First-principles data

compound  system  functional  remark  shift of the onset of the O K-edge absorption (relative to the same atom without the defect) [eV]  shift of the centroid of the O K-edge absorption (relative to the same atom without the defect) [eV]
amorphous In-Zn-O with In:Zn = 1:1  O atom (neighbours Zn at 1.95 Å (which has 4 O), In at 2.07 Å (5 O), In at 2.14 Å (6 O), In at 2.25 Å (5 O); 2.55 Å from the defect) at an O vacancy (charge 0; the missing O was bonded to 3 In and 1 Zn; nearest metals Zn at 1.6 Å, In at 2.0 Å, In at 2.0 Å, In at 2.9 Å and In at 3.1 Å)  r2SCAN with a full core hole  such values missed their lab check; a learned potential made the glass  -0.35  0.03
amorphous In-Ga-O with In:Ga = 1:5  O atom (of a hydroxyl; neighbours Ga at 1.90 Å (which has 4 O), In at 2.27 Å (6 O), In at 2.35 Å (6 O); H at 0.972 Å; 0.97 Å from the defect) at interstitial H (charge +1; as a hydroxyl; nearest metals Ga at 2.3 Å, In at 2.6 Å, Ga at 2.7 Å, In at 2.9 Å and In at 2.9 Å)  r2SCAN with a full core hole  such values missed their lab check; a learned potential made the glass  2.11  0.97
amorphous InGaZnO4 of low density (4.75 g/cm³)  O atom (neighbours Ga at 1.83 Å (which has 4 O), Ga at 1.93 Å (5 O), Ga at 1.99 Å (5 O); 2.71 Å from the defect) at an O vacancy (charge +2; the missing O was bonded to 1 In and 2 Ga; nearest metals In at 2.0 Å, Ga at 2.7 Å, Ga at 3.0 Å, Ga at 3.2 Å and Ga at 3.7 Å)  r2SCAN with half a core hole  such values missed their lab check; a learned potential made the glass; includes a lasting rearrangement of the glass  -0.67  0.09
amorphous In-Zn-O with In:Zn = 1:2  O atom (neighbours Zn at 1.94 Å (which has 4 O), Zn at 1.97 Å (4 O), Zn at 2.00 Å (4 O), In at 2.19 Å (4 O); 3.15 Å from the defect) at an O vacancy (charge 0; the missing O was bonded to 1 In and 3 Zn; nearest metals Zn at 1.6 Å, In at 1.6 Å, Zn at 2.2 Å, Zn at 2.8 Å and In at 3.3 Å)  LAK with a full core hole on r2SCAN geometries  such values missed their lab check; a learned potential made the glass; it may ionize in a larger cell  0.41  0.12